Simulation summary

RPA on RPBE's orbitals, for r2SCAN+rVV10's lowest face run on L12 Cu₃Ag (Pm3̄m) finished: RPA surface energy = 1.53 J/m2
RPA on RPBE's orbitals, for PBEsol's lowest face run on TaNi2Ru (P4/mmm) finished: RPA surface energy = 2.81 J/m2
RPA on RPBE's orbitals, for r2SCAN's lowest face run on LuHfN₂ (R3̄m) finished: RPA surface energy = 1.65 J/m2
RPA on RPBE's orbitals, for r2SCAN's lowest face run on Ni4Ga3Si (R3) finished: RPA surface energy = 1.72 J/m2